Calculated properties

HgCdGeSe4 (space group I-4) | r2SCAN+rVV10 | B/G ratio: 2.12 | vl: 3.15 km/s | transverse sound velocity: 1.69 km/s | average sound velocity: 1.89 km/s | Debye temperature: 189 K | κph,min: 0.41 W m-1 K-1
Ba2InSn3 (space group Fmmm) | r2SCAN meta-GGA | ε2^inter(3 eV): 11 | ε2^inter(5 eV): 5.7
GdMn4Al8 (space group I4/mmm) | r2SCAN meta-GGA | mean net atomic charge of Gd from Bader analysis: 1.37 e | mean net atomic charge of Mn from Bader analysis: -0.92 e | mean net atomic charge of Al from Bader analysis: 0.29 e
RaCa2In6O12 (space group P-6) | r2SCAN shifted to the HSE06 gap | refractive index n (λ → ∞): 2.00 | high-frequency dielectric constant: 3.98 | refractive index at 589 nm: 2.04 | static electronic birefringence: 0.029 | birefringence (λ = 589 nm): 0.028 | νd: 28
HfRhZnAl (space group F-43m) | r2SCAN meta-GGA | ε2^inter(0.5 eV): 0.12 | ε2^inter(0.75 eV): 0.04 | ε2^inter(1 eV): 6.4 | ε2^inter(1.25 eV): 55 | ε2^inter(1.5 eV): 52 | ε2^inter(2 eV): 14
Sc4RhIn12 (space group Im-3m) | r2SCAN meta-GGA | R at λ = 450 nm: 60 % | R at λ = 550 nm: 56 % | R at λ = 633 nm: 57 % | R at λ = 650 nm: 58 %
Ra2La4CuPtO10 (space group Cmmm) | r2SCAN meta-GGA | effective mass of electrons along the crystallographic b axis: 13 m₀
Sc4CuZn2Al (space group R-3m) | r2SCAN meta-GGA | Sc–Cu nearest-neighbor distance: 2.76 Å | Sc–Zn nearest-neighbor distance: 2.82 Å | Sc–Al nearest-neighbor distance: 2.92 Å